formula	symmetry	system	theory	remark	result
NbLiNCl	P-6m2	-	revTPSS	-	density of electronic states g(E) within roughly 0.2 eV on either side of the Fermi level 0.504 states/eV per atom
RhTa2	I4/mcm	at the lattice parameters of Zr2Rh	revTPSS	-	density of electronic states g(E) within roughly 0.2 eV on either side of the Fermi level 1.023 states/eV per atom
NbZr2N3	P-3m1	-	GGA-PBE	-	density of electronic states g(E) within roughly 0.2 eV on either side of the Fermi level 0.361 states/eV per atom
In2Ga2N3As	P3m1	at 3 GPa	optB88-vdW	doubtful: the k-mesh, or the interpolation on it, may be too coarse	density of electronic states g(E) within roughly 0.2 eV on either side of the Fermi level 0.201 states/eV per atom
PtGe2 (platinum digermanide)	Pnnm	-	rSCAN	-	density of electronic states g(E) within roughly 0.2 eV on either side of the Fermi level 0.353 states/eV per atom
fcc iridium	Fm-3m	under an applied pressure of 20 GPa	GGA-PBE	-	density of electronic states g(E) within roughly 0.2 eV on either side of the Fermi level 0.848 states/eV per atom; mean carrier speed at the Fermi energy 8.384 10⁵ m/s
SnSeTe	P6_3mc	-	LAK	-	density of electronic states g(E) within roughly 0.2 eV on either side of the Fermi level 0.497 states/eV per atom
Ag3Sb	Pmm2	+1.6% uniaxial strain along [100]	DFT-LDA	-	density of electronic states g(E) within roughly 0.2 eV on either side of the Fermi level 0.267 states/eV per atom; mean carrier speed at the Fermi energy 9.439 10⁵ m/s; E_strain 1.085 meV per atom; axial stress under uniaxial loading (tensile positive) 0.949 GPa